First-principles data

With harmonic transition-state theory on r²SCAN+rVV10//rev-vdW-DF2, we obtain for the reaction Ru(PhEt)(chd)* → Ru(cyclo[CH2CHCHCHCHCH])(PhEt)* + H* on Ru(10-15) precovered with 5.9 O per nm² (1.69 nm² cell, PhEt: ethylbenzene, chd: 1,3-cyclohexadiene) (remark: the same calculation in rev-vdW-DF2 missed its lab check on clean surfaces' barriers; the layer rearranges into a higher form than its reference, and a lower one may exist; the search may have missed a lower arrangement of the layer; may be too fast, as any rise to the separated fragments isn't counted) a base-10 logarithm of the reaction probability per incident gas molecule at 300 °C, if not blocked by the layer of 0.0.

Calculations on the splitting of surface-bound CH₃CH₂I into surface-bound CH₂CH₂I and H on the rhodium (111) surface already carrying 1.9 ethylcyclopentadienyl ligands per square nanometer (1.57 nm² surface supercell) with harmonic transition-state theory on r²SCAN+rVV10//rev-vdW-DF2 (remark: the same calculation in rev-vdW-DF2 missed its lab check on clean surfaces' barriers; the barrier may be too high, as the path starts above the reactants' lowest state; only an estimate, as no saddle converged; the slab's lower magnetic state isn't used; may be too fast, as any rise to the separated fragments isn't counted; a reactant or product has no intact minimum; further bonds break past the saddle) yield a 200 °C forward rate constant, log10(k/s⁻¹) of 4.2, a 300 °C forward rate constant, log10(k/s⁻¹) of 5.7 and a 400 °C forward rate constant, log10(k/s⁻¹) of 6.7.

Calculations on Au on Ta's site in amorphous Ta4N (mean over sites) with r²SCAN (remark: not checked against measurements; a learned potential made the glass; some hops differ from the host atom's; only 2 sites gave a value; sites were chosen for an easy hop of the host's atom) yield an impurity–vacancy binding energy with a neighboring V_Ta (positive values mean attraction) of 0.02 eV and a vacancy-hop activation energy relative to Ta self-diffusion (migration barrier difference minus binding energy) of 0.20 eV.

Calculations on the reaction SiHMe3 → SiMe3* + H* (dissociative adsorption) on bare Al(111) (1.10 nm² cell) with r²SCAN+rVV10 yield a zero-point correction to Ea from the adsorbed state of -0.10 eV, a zero-point vibrational contribution to the energy of the activated complex, relative to the separated reactants of -0.10 eV, a zero-point correction to E_ads before reaction of 0.01 eV and a zero-point energy correction to the reaction energy from the separated reactants to the product of -0.05 eV.

Calculations on a defect pair of a selenium substitutional and the hydrogen interstitial (Se_Si–Hᵢ) in Si (silicon) (lowest-energy structure taken separately for each charge) with HSE yield a relaxation volume ΔV_rel of the 0 charge state of 8.1 Å^3, a strain derivative of the formation energy in charge state 0 under tensile biaxial strain in the (001) plane of -62 meV/%, a minimum ∂E_form/∂ε over orientations, uniaxial tension along [110] with lateral relaxation, charge state 0 of -30 meV/% and a strain derivative of the defect formation energy for uniaxial stress along [110] (tensile strain positive), charge state 0, maximum over defect orientations of -28 meV/%.

Calculations on an O atom (neighbours Zn at 1.92 Å (which has 4 O), In at 2.12 Å (4 O), In at 2.31 Å (4 O), In at 2.32 Å (6 O); 3.49 Å from the defect) at an O vacancy holding one H (charge 0; as H on metal; the missing O was bonded to 3 In; nearest metals In at 2.3 Å, In at 2.3 Å, In at 3.0 Å, Zn at 3.2 Å and Ga at 3.2 Å) in amorphous InGaZnO₄ with a low mass density of 4.75 g cm⁻³ with r²SCAN (remark: not checked against measurements; a learned potential made the glass; this form is never the stable one in HSE06) yield an oxygen-17 isotropic hyperfine coupling (HFC) of -108 MHz, a principal value of A(¹⁷O) with the smallest magnitude of -92.0 MHz, an intermediate-magnitude ¹⁷O A-tensor principal component of -92.0 MHz and a largest-magnitude principal component of the oxygen-17 hyperfine interaction of -141 MHz.

With HSE06 on r²SCAN geometries, we obtain for an O atom (bonded to 1 In and 2 Ga; 3.21 Å from the defect) at interstitial H (charge +1; as a hydroxyl; nearest metals Ga at 2.3 Å, Ga at 2.6 Å, In at 2.7 Å, Ga at 2.8 Å and In at 3.0 Å) in a-In–Ga–Zn–O with cation ratio In:Ga:Zn = 1:2:1 (remark: such values missed their lab check; a learned potential made the glass) a ¹⁷O quadrupolar coupling constant C_Q of 4.22 MHz.

With HSE, we obtain for the nickel interstitial (Niᵢ) in InP (indium phosphide) (q = +1, 1 unpaired spin) (remark: its small supercell probably lowers the symmetry; from a small supercell, whose images affect the defect strongly) a distance between Ni and its 4th closest In neighbour of 3.38 angstrom and a bond-stretching force constant k between Ni and its 4th closest In atom of 0.4 eV/Å².

Calculations on gaseous Si(OMe)3 (name: trimethoxosilicon) with binary-encounter-Bethe (BEB) theory on G0W0 levels//ωB97X-D3(BJ) (remark: not checked against measurements) yield an electron-impact ionization rate constant (Maxwellian EEDF, Te = 2 eV) of 4.2e-16 m³/s, an electron-impact ionization rate constant (Maxwellian EEDF, Te = 3 eV) of 3.1e-15 m³/s, an electron-impact ionization rate constant (Maxwellian EEDF, Te = 5 eV) of 2e-14 m³/s and an electron-impact ionization rate constant (Maxwellian EEDF, Te = 10 eV) of 1.1e-13 m³/s.

Calculations on a defect pair of arsenic-site silicon and arsenic-site tellurium (SiAs–TeAs) in GaAs (gallium arsenide) (lowest-energy structure taken separately for each charge) with DD-r²SCAN yield a relaxation volume ΔV_rel of the 0 charge state of 11.9 Å^3, a (dE_f/dε_∥)_min over orientations, (001) biaxial strain, tension positive, q = 0 of -64 meV/%, a largest (most positive or least negative) strain derivative of the formation energy among defect orientations, (001) biaxial tension, q = 0 of -63 meV/% and a strain derivative of the defect formation energy under uniaxial tension along [110], charge state 0 of -31 meV/%.

Calculations on an O atom (bonded to 3 Ga at 1.86 to 2.09 Å) in amorphous In-Ga mixed oxide with a molar In-to-Ga ratio of 1:5 (sample 4, generated by quenching, no defect introduced) with r²SCAN with semicore states (remark: such values missed their lab check; a learned potential made the glass) yield a ¹⁷O quadrupolar coupling constant C_Q of 7.05 MHz.

Calculations on the dissociation of adsorbed AlH(CH₃)Cl into adsorbed AlHCl and CH₃ on the Al-terminated NiAl(100) surface with harmonic transition-state theory on r²SCAN+rVV10//rev-vdW-DF2 (remark: the same calculation in rev-vdW-DF2 missed its lab check on barriers) yield a 200 °C forward rate constant, log10(k/s⁻¹) of 7.3, a 300 °C forward rate constant, log10(k/s⁻¹) of 8.2, a 400 °C forward rate constant, log10(k/s⁻¹) of 8.8, a log10 of the reverse rate coefficient in s⁻¹ per surface site at 300 °C, for unit coverages of the reacting species of 6.1 and a base-10 logarithm of the reactive sticking coefficient at 300 °C of 0.0.

Calculations on a defect pair of hafnium-site magnesium and hafnium-site magnesium (MgHf–MgHf) in polar orthorhombic hafnium oxide [No. 29] (charge -1, spin 1/2, about C1 symmetry, nucleus: Mg with 7 O at 1.95 to 2.35 Å, part of the defect, 2.06 Å from the atom with the most spin) with PBEsol on HSE06 geometries (remark: this charge is never the stable one; the electron may be partly the host's own) yield a N↑ − N↓ in the atom's Voronoi cell of 0.000 electrons.

With PBEsol on r²SCAN+rVV10 geometries, we obtain for a free-standing (-111) film of 6 cation layers cut from monoclinic (P21/c) ZrO2 (bare, doped with 1 Ba for Zr and 1 O vacancy per 44 Å² cell, dopants in the outermost cation layer) (remark: not checked against measurements) a solution energy per barium atom from rock-salt BaO, releasing monoclinic ZrO₂ of -1.136 eV per Ba and a doping-induced change in the vacuum level difference (dopant-side surface minus opposite surface) of -1.70 eV.

Calculations on initially bare tetragonal SrTiO3(001), SrO-ended, after replacing 5.0 O per nm² by 2 Cl each (1.21 nm² cell) with r²SCAN+rVV10 (remark: a rebuilt layer, which a real surface needn't reach) yield a mean Bader charge on the unmodified surface, lifted Sr bonded to 5 added Cl of 1.61 e, a ⟨q_Bader⟩ after modification, lifted surface Sr bonded to 5 added Cl of 1.64 e, a mean bond length before surface treatment for the retained back bonds to oxygen of a lifted surface strontium atom binding 5 added Cl of 2.754 angstrom and an average post-modification Sr–O bond distance over the unbroken backbonds of lifted surface Sr coordinated to 5 added Cl of 2.491 angstrom.

With r²SCAN-D4//ωB97X-D3(BJ), we obtain for the gas-phase dissociative ionization e⁻ + S(NEt2)2 → S(NEt2)⁺ + NEt2 + 2 e⁻ (remark: not checked against measurements) a reaction threshold energy from thermochemistry at 0 K of 9.15 eV.

With rev-vdW-DF2, we obtain for Hf(HN(CH3)2)(N(CH3)2)2Cp(NH) adsorbed on Hf/N-terminated HfN(100) (remark: some starts fell apart, so it may be short-lived) a d(Hf_ads–N_surf), shortest of 2.19 angstrom, a d_min(Hf_ads-Hf_surf) of 3.13 angstrom, a d(N_ads–Hf_surf), shortest of 2.10 angstrom, a d(C_ads–Hf_surf), shortest of 2.66 angstrom, a d_max(Hf-N) within the adsorbate of 2.61 angstrom and a d_max(C-N) within the adsorbate of 1.48 angstrom.

Calculations on Li-segregated Cu(111)/Ru(0001) coincidence interface (1 solute per 0.72 nm², 13:12 surface unit cell match, twist angle 16.1°, Ru strain -2.7% and -2.7%) with GGA-PBEsol (remark: the same calculation in r2SCAN missed its lab check; an idealized interface, with no sites tried inside the Ru; the conductor would break within itself first) yield a ΔW_sep per solute atom (Rice-Wang), solute on the Ru fracture surface, negative for embrittlement of -0.92 eV.

With PBEsol on HSE06 geometries, we obtain for a defect pair of aluminum-site gallium and an oxygen vacancy defect (GaAl–VO) in α-alumina (charge -1, spin 1/2, about C1 symmetry, nucleus: Al with 5 O at 1.79 to 2.09 Å, 2.51 Å from the atom with the most spin) (remark: the sign means little, as η is near 1) an aluminum-27 nuclear quadrupole coupling eQV_zz/h of -4.81 MHz.

With HISS, we obtain for interstitial oxygen (Oᵢ) in MgO (magnesium oxide) (total magnetization (μB): 1 for q = -1, 0 for q = -2) (remark: one charge is never the lowest (negative U); such values missed their lab check) a Franck–Condon relaxation energy in charge state -1 after a vertical transition from charge state -2 of 2.61 eV and a Franck–Condon relaxation energy in charge state -2 after a vertical transition from charge state -1 of 2.96 eV.

With r²SCAN+rVV10, we obtain for the etch step (*N)2(*NH)SiH + H2O(g) → (*N)2(*NH)Si(OH) + H2(g) (H2O replacing H) on (0001) β-Si₃N₄ bearing 6.0 Si-H bonds and 6.0 NH groups per nm² (1.50 nm² supercell) a Si-O distance at the transition state (a bond that the reaction forms) of 1.82 Å, a H-H distance at the transition state (a bond that the reaction forms) of 1.14 Å, a scissile O–H bond length in the transition structure of 1.12 angstrom, a scissile Si–H bond length in the transition structure of 1.77 angstrom and a lower bound on the imaginary frequency of the transition state of 1093 1/cm.

With HSE, we obtain for vacant O site near the junction of GeO₂ with the (001) surface of Ge (distance to interface 2 = 0.9 Å, in a-GeO₂, Ge coordination number 2) (remark: one site in one model; one charge is only metastable; this method missed its lab check; includes rebonding) a mass-weighted distortion ΔQ (0/-2) of 19.2 amu^½ Å.

Calculations on (Ca, Hf)-codoped w-Al₀.₆₇Sc₀.₃₃N with Ca on 8.33% and Hf on 8.33% of cation sites (fully relaxed, one Al₂₄Sc₁₆Hf₄Ca₄N₄₈ SQS, uniform switching through the layered hexagonal (P6_3/mmc) structure) with HSE06 on r²SCAN+rVV10 geometries (remark: not checked against measurements) yield an energy barrier for polarization reversal of 52.5 meV per formula unit.

With transition-state theory on RPBE//r²SCAN+rVV10, we obtain for the etch step (*NH)2(*O)SiF + H(g) → (*NH)2SiHF + *O• (H• breaking the Si-O back bond, from the Si side; NH in place of two of the site's O neighbours) on hydroxylated (101) face of α-cristobalite (SiO₂) bearing 4.9 Q³ silanols per nm² (1.63 nm² supercell) (remark: r2SCAN+rVV10 missed its lab check on barriers; a lower path may exist; semilocal DFT tends to lower or remove radicals' barriers; the saddle may be that of another motion) a log₁₀ of the barrier-crossing rate (s⁻¹ per free site) from the gas phase at 25 °C and 1 Torr of -29.6, a log₁₀ of the barrier-crossing rate (s⁻¹ per free site) from the gas phase at 250 °C and 1 Torr of -14.8 and a log₁₀ of the barrier-crossing rate (s⁻¹ per free site) from the gas phase at 600 °C and 1 Torr of -6.9.

Calculations on a free-standing (001) film of 6 cation layers cut from polar orthorhombic (Pca21) Hf0.5Zr0.5O2 (polar axis c, Hf and Zr in alternate planes, with 1 × (O replaced by NH) on each face per 26 Å² cell, faces named by its polarization as cut) with LDA on r²SCAN+rVV10 geometries (remark: not checked against measurements; the film left that phase as it relaxed, and what it became depends on the search; rough, as the bare film leaves this phase) yield a substitution energy relative to the clean slab, per O replaced by NH, with NH₃ as reactant and H₂O as by-product (negative if exothermic) of 1.075 eV.

With transition-state theory on HSE06-D3(BJ)//r²SCAN+rVV10 with a ωB97M-V cluster correction, we obtain for the etch step (*Ge)2(*SiH)Ge• + CHF3(g) → (*Ge)2(*SiH)GeF + CHF2(g) (the dangling bond taking F from CHF3) on Si₀.₅Ge₀.₅(100)-(2×1):H (one H per dimer atom) (1.22 nm² supercell) (remark: r2SCAN+rVV10 missed its lab check on barriers; one random arrangement of the alloy; semilocal DFT tends to lower or remove radicals' barriers) a log₁₀ of the barrier-crossing rate (s⁻¹ per free site) from the gas phase at 25 °C and 1 Torr of -25.8, a log₁₀ of the barrier-crossing rate (s⁻¹ per free site) from the gas phase at 250 °C and 1 Torr of -13.4, a log₁₀ of the barrier-crossing rate (s⁻¹ per free site) from the gas phase at 600 °C and 1 Torr of -6.5, a log10(k/s⁻¹) for barrier crossing from the adsorbed state at 25 °C of -17.8 and a log10(k/s⁻¹) for barrier crossing from the adsorbed state at 250 °C of -4.6.

Calculations on Mo on W's site next to interstitial H in 2H-WS2 [P63/mmc] (2H polytype, at the measured lattice, charge -1, Cs symmetry) with GGA-PBEsol yield a hydrogen–sulfur bond distance in the defect center of 1.513 angstrom.

With rev-vdW-DF2, we obtain for the Sb_Al defect 2.1 Å beneath the Al/Ru-terminated (110) surface of RuAl (remark: this method missed its lab check on pure metals) a substitution energy of Sb for Al (Sb referenced to gas-phase SbH₃ minus 3/2 H₂, Al to solid Al) of -0.34 eV and a solute segregation energy (zero at the corresponding site 4.2 Å deep, negative where this site is more stable) of 0.02 eV.

Calculations on the aqueous cleavage of the Ti-N bond of Ti(NH2)3-NHTi(NH2)3 (a cluster model of a nitrogen-rich nitride of Ti) by acid hydrolysis with H3O⁺ (3 further explicit waters, etchant at 1 mol/L, hydrolysis) with ωB97M-V/C-PCM//B3LYP-D4 (remark: this method missed its lab check; the metal has fewer neighbors than in many solids, so may react far more easily than its film; the metal may hold too few waters; ωB97M-V's barriers on metals are below measured ones; forms with a further bridge, which can be much lower, were left out) yield a log10 of the per-bond transition state theory rate in s⁻¹ at 25 °C in 1 M etchant of 4.2.

With TASK on r²SCAN+rVV10 geometries, we obtain for heavily Cd-doped γ-InSe (R3m), [Cd] = 1.1×10²¹ cm⁻³ (6.25% of In sites) (bulk layered material, dopants in the neutral charge state, periodically repeated, on the site beside 3 Se and 1 In below the midplane of its layer (along z), pristine-host r2SCAN+rVV10 cell, 3m point symmetry, without SOC) (remark: not checked against measurements; another form is close in energy, and other methods may prefer it; the mass is rough, as the band is strongly mixed) a band velocity at the Fermi surface normalized to the undoped band's (corrected for the dopant array's band folding) of 0.99.

Calculations on molybdenum diffusing by the vacancy mechanism in cubic RuSi (ruthenium monosilicide) [No. 221] (Si sublattice, paired with V_Si, rich limits at the elemental references or the onset of spontaneous vacancy formation, other compounds not considered) with optB86b-vdW on r²SCAN geometries (remark: the same calculation in r2SCAN missed its lab check; an upper bound; diffusion in real samples may be far faster) yield an activation energy for diffusion including vacancy formation in the ruthenium-rich limit of 2.66 eV and an activation energy for diffusion including vacancy formation in the silicon-rich limit of 3.26 eV.

With HSE, we obtain for O-site N with added H close to the a-Al₂O₃/a-In₃GaZn₂O₈ interface (depth in a-In₃GaZn₂O₈ = 2.4 Å, relative to interface 1) (remark: one site in one model; not checked against measurements) a binding energy versus interstitial H 5.3 Å into amorphous In₃GaZn₂O₈, positive if bound, n-type limit with EF at the a-In₃GaZn₂O₈ CBM of 1.09 eV.